Within harmonic transition-state theory on optB88-vdW//rev-vdW-DF2, the reaction cyclo[CCCHCHCH]* → CHCHCCCH* on Co/Si-terminated CoSi(100) precovered with 16.2 Si per nm² (surface cell area 1.17 nm²) (remark: the same calculation in rev-vdW-DF2 missed its lab check on clean surfaces' barriers; the surface itself rearranges; the layer rearranges into a lower form than its reference; the barrier may be far too high, as the path may not begin at the reactant's lowest pose; the layer is metastable) is found to have a log10 of the forward rate constant in s⁻¹ at 200 °C of -16.6, a log10 of the forward rate constant in s⁻¹ at 300 °C of -11.5 and a log10 of the forward rate constant in s⁻¹ at 400 °C of -7.9.
An inhibitor layer of 1-hexyne (bound by BuCCH + OH* → C6H9* + H2O) on a-HfO<sub>2</sub> slab with 6.7 surface OH per nm² (A = 1.19 nm², θ = 0.8 molecules nm⁻²) was studied in r2SCAN+rVV10 (remark: one patch of a glass that a learned potential made), where its A<sub>vdW</sub>/A<sub>surface</sub>, with A<sub>vdW</sub> the area covered by the molecules' van der Waals spheres equals 0.28, its diameter of the largest gap in the layer equals 7.8 Å and its mean z<sub>top</sub> of the molecules above the surface equals 3.4 Å.